First-principles data

Hf5ZrMnZn5 (Imm2, #44) | HSE06 (remark: doubtful: it includes the strain energy of another functional's geometry) | E_mix (ref. Zr6MnZn5 and Hf6MnZn5, both Immm) 1.848 meV per atom